Crystal & Symmetry & System & Theory & Result \\
\hline
ordered Mg$_{0.125}$Cd$_{0.875}$O & P3m1, trigonal & copper dopant on a cadmium site (site 1 of 3), with 14.3% copper & r2SCAN meta-GGA & lattice parameter a 7.113 Å; lattice parameter c 5.474 Å; average distance from the dopant site to its 4 nearest neighbors 1.967 Å; ΔV$_{atom}$/V$_{atom}$ -4.101 % \\
Sc$_2$Pt$_8$As & P4/mmm, tetragonal & phosphorus dopant on an arsenic site, 1/4 substitution & r2SCAN meta-GGA & lattice parameter a 3.980 Å; lattice parameter c 11.07 Å; average distance from the dopant site to its 8 nearest neighbors 2.471 Å; ΔV$_{atom}$/V$_{atom}$ -0.674 % \\
Zr$_6$FeAs$_2$ & P31m, trigonal & germanium dopant on an arsenic site, 1/6 substitution & r2SCAN meta-GGA & lattice parameter a 7.519 Å; lattice parameter c 3.564 Å; average distance from the dopant site to its 9 nearest neighbors 2.891 Å; ΔV$_{atom}$/V$_{atom}$ 0.202 % \\
Ca$_2$MgCu$_4$Si$_3$ & P-4m2, tetragonal & bismuth dopant on a silicon site (4-fold site), 1/12 substitution & r2SCAN meta-GGA & lattice parameter a 4.103 Å; lattice parameter c 10.24 Å; average distance from the dopant site to its 4 nearest neighbors 2.743 Å; ΔV$_{atom}$/V$_{atom}$ 2.545 % \\
In$_5$Ga$_3$As$_3$Sb$_5$ & Cm, monoclinic & silicon dopant on an arsenic site (site 1 of 3), 1/6 substitution & r2SCAN meta-GGA & lattice parameter a 29.06 Å; b 4.359 Å; lattice parameter c 7.643 Å; average distance from the dopant site to its 4 nearest neighbors 2.486 Å; ΔV$_{atom}$/V$_{atom}$ -0.594 % \\
ZnReF$_6$ & R-3, rhombohedral & silver dopant on a zinc site, 1/4 substitution & r2SCAN meta-GGA & lattice parameter a 5.071 Å; lattice parameter c 14.30 Å; average distance from the dopant site to its 6 nearest neighbors 2.297 Å; ΔV$_{atom}$/V$_{atom}$ 2.380 % \\
Rb$_2$TlInI$_4$ & P2/m, monoclinic & bromine dopant on an iodine site (next to 2 In, 3 Rb and 1 Tl), 1/16 substitution & HSE06 hybrid DFT & lattice parameter a 8.874 Å; b 5.125 Å; lattice parameter c 8.874 Å; average distance from the dopant site to its 6 nearest neighbors 3.516 Å; ΔV$_{atom}$/V$_{atom}$ -0.990 % \\
6R-tantalum diselenide & R3m, rhombohedral & manganese dopant on a tantalum site (site 2 of 2), 1/8 substitution & r2SCAN+rVV10 & lattice parameter a 3.466 Å; lattice parameter c 38.20 Å; average distance from the dopant site to its 6 nearest neighbors 2.590 Å; ΔV$_{atom}$/V$_{atom}$ 0.301 % \\
HgZnSeTe & P1 & Cu substituting for Zn (next to 2 Se and 2 Te), 1 in 8 & r2SCAN meta-GGA & lattice parameter a 4.308 Å; b 7.462 Å; lattice parameter c 7.516 Å; average distance from the dopant site to its 4 nearest neighbors 2.483 Å; ΔV$_{atom}$/V$_{atom}$ -0.937 % \\
D022 niobium trialuminide & I4/mmm, tetragonal & lanthanum dopant on a niobium site, 1/9 substitution & r2SCAN meta-GGA & lattice parameter a 3.878 Å; lattice parameter c 8.710 Å; average distance from the dopant site to its 12 nearest neighbors 2.949 Å; ΔV$_{atom}$/V$_{atom}$ 3.853 % \\
manganese(II) nitride (Mn$_3$N$_2$) & P4/mmm, tetragonal & titanium dopant on a manganese site (5-fold site), 1/24 substitution & r2SCAN meta-GGA & lattice parameter a 2.964 Å; lattice parameter c 12.07 Å; average distance from the dopant site to its 5 nearest neighbors 2.065 Å; ΔV$_{atom}$/V$_{atom}$ 0.605 % \\
K2LaRuO6 & Fm-3m & Ba-on-K substitution (BaK), 1 out of 6 & r2SCAN meta-GGA & lattice parameter a 8.497 Å; average distance from the dopant site to its 12 nearest neighbors 2.971 Å; ΔV$_{atom}$/V$_{atom}$ 0.325 % \\
SrRhAs & P6$_3$/mmc, hexagonal & - & r2SCAN meta-GGA & lattice parameter a 4.180 Å; lattice parameter c 9.172 Å \\
NaCl-type gallium telluride & - & cobalt dopant on a gallium site, 1/16 substitution & r2SCAN meta-GGA & lattice parameter a 5.832 Å; average distance from the dopant site to its 6 nearest neighbors 2.662 Å; ΔV$_{atom}$/V$_{atom}$ -1.677 % \\
KLi3Ta4O12 & Im-3 & Ge substituting for Ta, 1 in 8 & r2SCAN meta-GGA & lattice parameter a 7.582 Å; average distance from the dopant site to its 6 nearest neighbors 1.922 Å; ΔV$_{atom}$/V$_{atom}$ -1.349 % \\
potassium tantalate (KTaO$_3$) & C2/m, monoclinic & germanium dopant on a tantalum site, 1/6 substitution & HSE06 hybrid DFT & lattice parameter a 10.51 Å; b 3.815 Å; lattice parameter c 7.557 Å; average distance from the dopant site to its 6 nearest neighbors 1.907 Å; ΔV$_{atom}$/V$_{atom}$ -1.764 % \\
Ta$_2$Pd & Fmmm, orthorhombic & - & r2SCAN meta-GGA & lattice parameter a 3.642 Å; b 4.290 Å; lattice parameter c 12.86 Å \\
SrAg$_3$Ga & I4mm, tetragonal & - & r2SCAN meta-GGA & lattice parameter a 4.775 Å; lattice parameter c 9.950 Å; mass density 7.041 g cm⁻³; avg. NN distance r$_{NN}$ 2.733 Å; minimum nearest-neighbour distance 2.543 Å \\
Na$_2$AuSb & Cmcm, orthorhombic & germanium dopant on an antimony site, with 12.5% germanium & r2SCAN meta-GGA & lattice parameter a 9.253 Å; b 7.636 Å; lattice parameter c 5.672 Å; average distance from the dopant site to its 2 nearest neighbors 2.520 Å; ΔV$_{atom}$/V$_{atom}$ -2.490 % \\
pentacopper silicide (Cu$_5$Si) & P-62m, hexagonal & - & r2SCAN meta-GGA & lattice parameter a 4.404 Å; lattice parameter c 4.113 Å \\
ReAgF$_6$ & R-3, rhombohedral & technetium dopant on a rhenium site, 1/4 substitution & r2SCAN meta-GGA & lattice parameter a 5.218 Å; lattice parameter c 15.37 Å; average distance from the dopant site to its 6 nearest neighbors 1.931 Å; ΔV$_{atom}$/V$_{atom}$ -0.066 % \\
Ti$_2$Ag & I4/mmm, tetragonal & iridium dopant on a titanium site, 1/18 substitution & DFT (PBEsol) & lattice parameter a 2.806 Å; lattice parameter c 12.44 Å; average distance from the dopant site to its 12 nearest neighbors 2.812 Å; ΔV$_{atom}$/V$_{atom}$ -1.554 % \\
In$_2$CrAlO$_6$ & R3, rhombohedral & - & r2SCAN meta-GGA & lattice parameter a 5.199 Å; lattice parameter c 13.55 Å \\
ZrIr$_2$Zn & Fm-3m, cubic & gold dopant on an iridium site, 1/16 substitution & r2SCAN meta-GGA & lattice parameter a 6.321 Å; average distance from the dopant site to its 8 nearest neighbors 2.766 Å; ΔV$_{atom}$/V$_{atom}$ 0.885 % \\
silver(II) fluoride (AgF$_2$) & - & (010)-oriented slab, ≈11-Å-thick layer & DFT (PBEsol) & lattice parameter a 5.658 Å; b 5.711 Å; avg. NN distance r$_{NN}$ 2.066 Å; out-of-plane distance between the outermost atoms 9.058 Å \\
Rb2CoNi2S4 & Fmmm & - & r2SCAN meta-GGA & lattice parameter a 5.858 Å; b 9.853 Å; lattice parameter c 13.94 Å \\
In$_2$Al$_5$P$_3$As$_4$ & R3m, rhombohedral & antimony dopant on an arsenic site (site 3 of 4), 1/12 substitution & r2SCAN meta-GGA & lattice parameter a 4.057 Å; lattice parameter c 69.58 Å; average distance from the dopant site to its 4 nearest neighbors 2.657 Å; ΔV$_{atom}$/V$_{atom}$ 1.235 % \\
TiCr$_6$P$_4$ & P-6m2, hexagonal & - & DFT (PBEsol) & lattice parameter a 7.016 Å; lattice parameter c 3.038 Å \\
GaAl$_6$N$_7$ & Imm2, orthorhombic & carbon dopant on a nitrogen site (site 1 of 4), with 7.14% carbon & r2SCAN meta-GGA & lattice parameter a 3.109 Å; b 21.78 Å; lattice parameter c 4.423 Å; average distance from the dopant site to its 4 nearest neighbors 1.967 Å; ΔV$_{atom}$/V$_{atom}$ 1.327 % \\
Mg$_2$NiSi & P6$_3$/mmc, hexagonal & - & r2SCAN meta-GGA & lattice parameter a 4.095 Å; lattice parameter c 8.582 Å; mass density 3.608 g cm⁻³; avg. NN distance r$_{NN}$ 2.553 Å; minimum nearest-neighbour distance 2.364 Å \\
orthorhombic cadmium diphosphide & - & indium dopant on a phosphorus site (site 1 of 2), 1/32 substitution & r2SCAN meta-GGA & lattice parameter a 9.916 Å; b 5.496 Å; lattice parameter c 5.220 Å; average distance from the dopant site to its 2 nearest neighbors 2.527 Å; ΔV$_{atom}$/V$_{atom}$ 1.353 % \\
Mg8LaZn4 & C2/m & - & r2SCAN meta-GGA & lattice parameter a 11.22 Å; b 9.838 Å; lattice parameter c 5.455 Å \\